Computed values

r²SCAN gives Hf3TiP4 [P2/c, No. 13] a minimum Ti–neighbor distance d_min of 2.542 Å.